amorphous Si₃N₄ surface with 4.3 NH₂ nm⁻² and 4.3 NH nm⁻², reaction [C6H12BO2]* + Ru(tmm)(CO)3 → [C6H12BO2]Ru(tmm)(CO)2* + CO (Ru(tmm)(CO)3 = tricarbonyl(trimethylenemethane)ruthenium) at a full inhibitor layer of pinacolborane (bound by HBpin + H* → BC6H12O2* + H2; 1.7 per nm²), less one molecule per cell,, in-plane cell area 1.16 nm² by rev-vdW-DF2//r²SCAN+rVV10 (remark: not checked against measurements; its edge-sharing tetrahedra may be unusually reactive; one patch of a glass that a learned potential made; the slab has a lower form) → transition-state energy (relative to the separated reactants) 1.41 eV, activation barrier (from the adsorbed state) 2.07 eV, reaction energy (from the separated reactants to the adsorbed products) 1.13 eV, reaction energy (from the separated reactants to the separated products) 1.27 eV
a-SiO₂ in the dried state (surface concentration of free OH: 1.4/nm²) with Si sites that are strained and exposed, reaction [C2H6N]* + Ru(EtCp)2 → EtCp* + [C2H6N]Ru(EtCp) (Ru(EtCp)2 = bis(ethylcyclopentadienyl)ruthenium) at a full inhibitor layer of (dimethylamino)trimethylsilane (bound by SiMe3(NMe2) → SiC3H9* + C2H6N*; 0.7 per nm²), in-plane cell area 1.45 nm² by ωB97M-V//r²SCAN+rVV10 (remark: not checked against measurements; one patch of a glass that a learned potential made; the slab has a lower form) → reaction energy (from the separated reactants to the adsorbed products) 2.22 eV, reaction energy (from the separated reactants to the separated products) 3.30 eV
amorphous HfO2 with 6.7 OH per nm², HfCl4 adsorbed on a full inhibitor layer of phenylphosphonic acid (bound by PhPO3H2 + OH* → PC6H5O3* + H* + H2O; 3.3 per nm²), less one molecule per cell,, 1.19 nm² cell, gas at 10 Pa by transition-state theory on r²SCAN+rVV10 (remark: not checked against measurements; one patch of a glass that a learned potential made; with estimated vibrations) → log10 of the equilibrium fractional coverage by the intact molecule, ignoring reactions (250 °C) -0.1
Cu(111) (clean surface), reaction Ru(tmm)(CO)3 → Ru(CO)3* + tmm* (Ru(tmm)(CO)3 = tricarbonyl(trimethylenemethane)ruthenium) at a full inhibitor layer of benzenethiol (bound by PhSH → C6H5S* + ½ H2; 5.4 per nm²), less one molecule per cell,, 1.48 nm² slab cell, gas phase at 10 Pa by transition-state theory on rev-vdW-DF2//r²SCAN+rVV10 (remark: not checked against measurements; a lower path may exist; from a constrained structure, not a true saddle; includes a rearrangement of the surface; the final products' energy is unknown; the inhibitors move aside, over an unknown barrier; the top may be a constrained point on the way into the layer; with estimated vibrations) → log10 of the net rate per site in s⁻¹, ignoring competing reactions (150 °C) -49.6, log10 of the net rate per site in s⁻¹, ignoring competing reactions (250 °C) -40.4, log10 of the net rate per site in s⁻¹, ignoring competing reactions (350 °C) -34.0
bare W(110), MoCl5 adsorbed on a full inhibitor layer of (dimethylamino)dimethyl(3,3,3-trifluoropropyl)silane (bound by SiMe2(C2H4CF3)(NMe2) → SiC6H13NF3* + CH3*; 1.3 per nm²), less one molecule per cell,, 1.48 nm² cell by transition-state theory on optB88-vdW//r²SCAN+rVV10 (remark: not checked against measurements; with estimated vibrations) → Arrhenius activation energy of molecular desorption (400 °C) 5.69 eV, log10 of the rate constant of molecular desorption in s⁻¹ (250 °C) -36.1, log10 of the rate constant of molecular desorption in s⁻¹ (400 °C) -23.9, log10 of the rate constant of molecular desorption in s⁻¹ (550 °C) -16.1
Si(100)-(2×1), with one NH2 and one H on each dimer, and every NH2 on the same side of the row, reaction N-H* + MoCl5 → N-MoCl4* + HCl at a full inhibitor layer of butanethiol (bound by BuSH + NH2* → C4H9S* + NH3; 3.4 per nm²), less one molecule per cell,, 1.18 nm² cell by r²SCAN+rVV10 (remark: not checked against measurements) → reaction energy (from the separated reactants to the adsorbed products) -0.32 eV, reaction energy (from the separated reactants to the separated products) 0.02 eV
OH-terminated wz-CoO(0001), 5.7 bridge-bonded OH per nm², a model for cobalt's native oxide, reaction MoCl5 → MoCl4* + Cl* at a full inhibitor layer of 3-hexyne (bound by hexyne + H* → C6H11*; 2.8 per nm²), 1.40 nm² slab cell, gas phase at 10 Pa by transition-state theory on r²SCAN+rVV10 (remark: not checked against measurements; from a constrained structure, not a true saddle; its electronic state is in doubt; the adsorbed precursor is ionized, so this holds only at about one per cell; with estimated vibrations) → Arrhenius activation energy of the reaction from the adsorbed state (400 °C) 1.39 eV, log10 of the prefactor of the reaction from the adsorbed state in s⁻¹ (400 °C) 12.1, log10 of the rate constant of the reaction from the adsorbed state in s⁻¹ (400 °C) 1.7, log10 of the forward rate per site in s⁻¹, ignoring the reverse reaction (400 °C) -3.3
Ru(0001) (clean surface), H2 adsorbed on a full inhibitor layer of butanoic acid (bound by nPrCOOH → C4H7O2* + ½ H2; 6.3 per nm²), 1.57 nm² slab cell, gas phase at 10 Pa by transition-state theory on optB88-vdW//r²SCAN+rVV10 (remark: r2SCAN+rVV10 missed its lab check on layers' densities and losses) → log10 of the equilibrium fractional coverage by the intact molecule, ignoring reactions (250 °C) -8.4
bare TiN(100) slab, reaction MoCl5 → MoCl4* + Cl* at a full inhibitor layer of 2,2,6,6-tetramethyl-3,5-heptanedione (enol) (bound by Hthd → C11H19O2* + ½ H2; 1.7 per nm²), less one molecule per cell,, 1.78 nm² slab cell, gas phase at 10 Pa by transition-state theory on r²SCAN+rVV10 (remark: not checked against measurements; its electronic state is in doubt; with estimated vibrations) → Arrhenius activation energy of the reaction from the adsorbed state (400 °C) 0.94 eV, log10 of the prefactor of the reaction from the adsorbed state in s⁻¹ (400 °C) 13.2, log10 of the rate constant of the reaction from the adsorbed state in s⁻¹ (400 °C) 6.2, log10 of the reverse rate constant in s⁻¹ (400 °C) 6.7, log10 of the forward rate per site in s⁻¹, ignoring the reverse reaction (400 °C) 4.1
bare Pt(111), reaction Hf(NMe2)4 → Hf(NMe2)3* + NMe2* (Hf(NMe2)4 = tetrakis(dimethylamido)hafnium) at a full inhibitor layer of butanal (bound by butanal → C4H7O* + ½ H2; 5.4 per nm²), 1.67 nm² cell, gas at 10 Pa by transition-state theory on optB88-vdW//r²SCAN+rVV10 (remark: not checked against measurements; from a constrained structure, not a true saddle; the final products' energy is unknown; the reference layer relaxed to a lower form; with estimated vibrations) → log10 of the net rate per site in s⁻¹, ignoring competing reactions (150 °C) -47.3, log10 of the net rate per site in s⁻¹, ignoring competing reactions (250 °C) -39.7, log10 of the net rate per site in s⁻¹, ignoring competing reactions (350 °C) -34.5
Co(0001) (clean surface), reaction [C4H9O3P]H* + MoO2Cl2 → [C4H9O3P]MoOCl2(OH)* at a full inhibitor layer of butylphosphonic acid (bound by BuPO3H2 → PC4H10O3* + ½ H2; 5.4 per nm²), less one molecule per cell,, in-plane cell area 1.47 nm² by r²SCAN+rVV10 (remark: not checked against measurements) → reaction energy (from the separated reactants to the adsorbed products) -1.51 eV
(2×1)-O/Mo(110) with 1/2 ML of O at 3-fold sites, reaction [C4H9S]* + Ru(EtCp)2 → EtCp* + [C4H9S]Ru(EtCp) (Ru(EtCp)2 = bis(ethylcyclopentadienyl)ruthenium) at a full inhibitor layer of butanethiol (bound by BuSH → C4H9S* + ½ H2; 5.0 per nm²), less one molecule per cell,, 1.82 nm² slab cell, gas phase at 10 Pa by transition-state theory on r²SCAN+rVV10 (remark: not checked against measurements; a higher saddle may lie on the way; from a constrained structure, not a true saddle; the reference layer relaxed to a lower form; with estimated vibrations) → log10 of the prefactor of the reaction from the adsorbed state in s⁻¹ (250 °C) 13.5, log10 of the rate constant of the reaction from the adsorbed state in s⁻¹ (250 °C) -19.1
2×1 reconstruction of the Si₀.₅Ge₀.₅ (100) surface terminated with one hydrogen per dimerized atom, tricarbonyl(2,3-dimethylbutadiene)ruthenium adsorbed, in-plane cell area 1.22 nm² by ωB97M-V//r²SCAN+rVV10 (remark: not checked against measurements; one random arrangement of the alloy) → molecular adsorption energy (negative if bound) -0.70 eV
pristine NiSi(010) in the Pnma setting, where b is the smallest lattice parameter, MoCl5 adsorbed on a full inhibitor layer of butanethiol (bound by BuSH → C4H9S* + H*; 4.4 per nm²), less one molecule per cell,, in-plane cell area 1.13 nm² by transition-state theory on rev-vdW-DF2//r²SCAN+rVV10 (remark: not checked against measurements; the reference layer relaxed to a lower form; the slab has a lower form; with estimated vibrations) → Arrhenius activation energy of molecular desorption (400 °C) 1.42 eV, log10 of the rate constant of molecular desorption in s⁻¹ (250 °C) 3.8, log10 of the rate constant of molecular desorption in s⁻¹ (400 °C) 6.9, log10 of the rate constant of molecular desorption in s⁻¹ (550 °C) 8.8
amorphous Al₂O₃ bearing 7.2 fluorine atoms per square nanometer, reaction F* + Hf(MeCp)2Me(OMe) → OMe* + Hf(MeCp)2MeF (Hf(MeCp)2Me(OMe) = methoxo(methyl)bis(methylcyclopentadienyl)hafnium), in-plane cell area 2.22 nm² by rev-vdW-DF2//r²SCAN+rVV10 (remark: not checked against measurements; one patch of a glass that a learned potential made; the slab has a lower form) → reaction energy (from the separated reactants to the adsorbed products) -1.10 eV, reaction energy (from the separated reactants to the separated products) -0.02 eV, desorption energy of the gaseous product 1.08 eV
4H-SiC(0001), with one H on each top Si atom, reaction Si-H* + HfCp(NMe2)3 → Si-NMe2* + HfH(C5H5)(NMe2)2 (HfCp(NMe2)3 = (cyclopentadienyl)tris(dimethylamido)hafnium), 0.98 nm² cell, gas at 10 Pa by transition-state theory on HSE06-D3(BJ)//r²SCAN+rVV10 (remark: r2SCAN+rVV10 missed its lab check on sticking probabilities; on the hexagonally stacked one of this polytype's two terraces; with estimated vibrations) → log10 of the net rate per site in s⁻¹, ignoring competing reactions (150 °C) -26.8, log10 of the net rate per site in s⁻¹, ignoring competing reactions (250 °C) -22.5, log10 of the net rate per site in s⁻¹, ignoring competing reactions (350 °C) -19.6, log10 of the net rate per site in s⁻¹, ignoring competing reactions (450 °C) -17.4